Within r²SCAN, CaRh$_{2}$IrGa$_{4}$ (R-3m) is found to have a highest Ir NQR frequency of 23.1 MHz.
Within r²SCAN, NbMoRhIr (Pmmm) is found to have a highest Mo NQR frequency of 0.232 MHz, a principal EFG component V$_{zz}$ at the Ir site of -2.25 ×10²¹ V/m² and an EFG asymmetry parameter η at the Ir site of 0.52.
Sr$_{5}$Au$_{2}$Zn (I4/mcm) was studied in r²SCAN, where its highest Zn NQR frequency equals 0.357 MHz.
Within r²SCAN, La4Cu (I4/m) is found to have a highest Cu NQR frequency of 1.91 MHz.
LiAc$_{2}$IrO$_{6}$ (P2$_{1}$/c) was studied in r²SCAN, where its highest Ir NQR frequency equals 243 MHz.